DFT results

GGA-PBEsol run on TiMo₅Al₂ (space group P4̄m2, #115) finished: single-crystal elastic constant C33 = 399.1 GPa, single-crystal elastic constant C44 = 97.42 GPa, Hill-averaged Poisson ratio = 0.275
r²SCAN run on RhAgTe₄ (space group P2/m, #10), neutral vacant Te site (Va_Te) (4-fold site), 24 atoms per supercell finished: density of states within about 0.4 eV of the Fermi energy = 0.380 states/eV per atom
HSE run on Cu₂In₂S₃Te (space group C2, #5), Hg substituting for Cu (Hg_Cu), 1 out of 8 finished: calculated largest eigenvalue gap in the neighborhood of the Fermi level = 0.817 eV, calculated HOMO-LUMO gap = 0.000 eV
optB88-vdW run on Nb₄W₂Mo₃ (space group P3̄m1, #164), Sc substituting for Nb (Sc_Nb) (14-fold site), 1 out of 16 (remark: doubtful: it includes the strain energy of another functional's geometry) finished: substitutional energy = 0.80 eV
HSE run on WPt₂Ge₃ (space group Pmc2₁, #26), (010) facet, 9.3 Å slab finished: vacuum work function = 4.62 eV
optPBE-vdW run on La₅SnTe₄ (space group I4/m, #87) finished: density of states within about 0.4 eV of the Fermi energy = 0.652 states/eV per atom
PBEsol+DMFT run on ScFe₆Sn₆ (space group P6/mmm, #191), Ga substituting for Sn (Ga_Sn) (site 3 of 3), 1 out of 18 finished: highest long-lived on-site d-electron moment in the paramagnetic (PM) phase = 1.552 Bohr magnetons, largest instantaneous d-electron local moment = 2.188 Bohr magnetons
HSE06+D3(BJ) run on InSbCl₆ (space group P312, #149), neutral interstitial O atom (Oᵢ), 24-atom supercell, elemental reference states (remark: doubtful: it includes the strain energy of another functional's geometry) finished: E_f = 0.60 eV